First-principles data

Q: What does rev-vdW-DF2 give for the reaction CH2CHCCH2* + O* → CH2CHCCH* + OH* on Ir(211) (remark: not checked against measurements)?
A: The reaction energy relative to isolated adsorbed species, without coadsorbate interactions is -0.20 eV.

Q: What does r2SCAN+rVV10//rev-vdW-DF2 give for the reaction chd* → cyclo[CH2CHCHCHCHCH]* + H* on Si-terminated tetragonal WSi2(112) (chd: 1,3-cyclohexadiene) (remark: not checked against measurements)?
A: The reaction energy relative to isolated adsorbed species, without coadsorbate interactions is 0.01 eV.

Task: estimate the optB88-vdW//rev-vdW-DF2 result for the reaction CCCHCHCHO* + O* → CCCHCCHO* + OH* on Cu(111) (remark: not checked against measurements).
Answer: reaction energy relative to isolated adsorbed species, without coadsorbate interactions -0.13 eV

Task: estimate the optB88-vdW//rev-vdW-DF2 result for AlH2(N(CH3)3)(ads) → AlH(N(CH3)3)(ads) + H(ads) on Ni(111) (remark: this method puts whole depositions too far uphill).
Answer: reaction energy relative to isolated adsorbed species, without coadsorbate interactions -0.17 eV

Task: estimate the RPBE//r2SCAN+rVV10 result for the reaction 2 P (top layer) → P2(g) + a dimer vacancy (desorption of a group V dimer) at the two atoms of one dimer (bare P and bare P) on clean GaAs(001)-β2(2×4) (the dimer is a top one, 2.55 nm² cell) (remark: not checked against measurements).
Answer: energy of reaction to the separated products 2.18 eV

Q: What does optB88-vdW//rev-vdW-DF2 give for CH2NH(a) → CH2N(a) + H(a) on the Ru(0001) facet (remark: not checked against measurements)?
A: The reaction energy relative to isolated adsorbed species, without coadsorbate interactions is -0.59 eV.

Q: What does r2SCAN+rVV10//rev-vdW-DF2 give for the reaction SiSiSi* → Si2* + Si* on Mo(321) (remark: not checked against measurements; an adsorbate's atoms are at most weakly bonded to each other)?
A: The reaction energy relative to isolated adsorbed species, without coadsorbate interactions is -0.11 eV.

Task: estimate the rev-vdW-DF2 result for Ir(PF3)4* dissociation into Ir(PF3)3* and PF3* on the Al/Ir-terminated IrAl(110) surface (remark: this method puts whole depositions too far uphill).
Answer: reaction energy relative to isolated adsorbed species, without coadsorbate interactions -2.21 eV

Q: What does optB88-vdW//rev-vdW-DF2 give for the reaction SiN(CH3)2* + H* → HN(CH3)2* + Si* on Ru/Si-terminated CsCl-type RuSi(110) (remark: not checked against measurements)?
A: The reaction energy relative to isolated adsorbed species, without coadsorbate interactions is 0.49 eV.

Task: estimate the r2SCAN+rVV10 result for the reaction [C6H5S]* + Ru(tmm)(CO)3 → [C6H5S]Ru(tmm)(CO)2* + CO (Ru(tmm)(CO)3 = tricarbonyl(trimethylenemethane)ruthenium) at a full inhibitor layer of benzenethiol (bound by PhSH → C6H5S* + ½ H2; 2.8 per nm²), less one molecule per cell, on bare (100) face of TiN (1.78 nm² of surface per supercell) (remark: not checked against measurements).
Answer: ΔE, separated reactants → adsorbed products 0.19 eV and energy of the separated products relative to the separated reactants 0.43 eV

Task: estimate the optB88-vdW//rev-vdW-DF2 result for the reaction star-C4* → CCC* + C* on Si-terminated PtSi(011) (axes b < a < c) (star-C4: three bare carbon atoms around a fourth) (remark: not checked against measurements; the surface itself rearranges).
Answer: reaction energy relative to isolated adsorbed species, without coadsorbate interactions -0.64 eV

Task: estimate the ωB97M-V//r2SCAN+rVV10 result for the reaction O-H* + Ru(chd)(CO)3 → O-Ru(CO)3(chd·H)* (Ru(chd)(CO)3 = tricarbonyl(1,3-cyclohexadiene)ruthenium) at a full inhibitor layer of butylphosphonic acid (bound by BuPO3H2 + OH* → PC4H10O3* + H2O; 0.7 per nm²) on methylated amorphous SiO2 with 2.8 Si-CH3/nm² and 1.4 OH/nm² (model of SiOCH) (1.45 nm² of surface per supercell) (remark: not checked against measurements; one patch of a glass that a learned potential made; the slab may have a lower form).
Answer: ΔE, separated reactants → adsorbed products 1.51 eV

Q: What does rev-vdW-DF2 give for *SiBrCl → *SiBr + *Cl on TaSi2(10-12) (Si-terminated) (remark: not checked against measurements)?
A: The reaction energy relative to isolated adsorbed species, without coadsorbate interactions is -0.77 eV.

Q: What does optB88-vdW//rev-vdW-DF2 give for the reaction Ni(CH2CHCH2)* → Ni* + CH2CHCH2* on Ni-terminated δ-Ni2Si(100) (axes b < a < c) (remark: this method puts whole depositions too far uphill)?
A: The reaction energy relative to isolated adsorbed species, without coadsorbate interactions is -0.09 eV.

Task: estimate the r2SCAN+rVV10//rev-vdW-DF2 result for the reaction Cu(P(CH3)3)(acac)* + H* → Cu(P(CH3)3)* + Hacac* on Al-terminated θ-CuAl2(001) (Hacac: acetylacetone (enol), acac: acetylacetonate) (remark: this method puts whole depositions too far uphill; a bond is so stretched that an adsorbate may be little more than its pieces).
Answer: reaction energy relative to isolated adsorbed species, without coadsorbate interactions 0.16 eV

Q: What does r2SCAN+rVV10//rev-vdW-DF2 give for the reaction Si2H6* → 2 SiH3* on Si-terminated C54-TiSi2(111) precovered with 3.7 N(CH3)2 per nm² (1.36 nm² cell) (remark: not checked against measurements; an adsorbed state may be short-lived; it may split as it lands)?
A: The reaction energy relative to isolated adsorbed species, without coadsorbate interactions is -0.14 eV.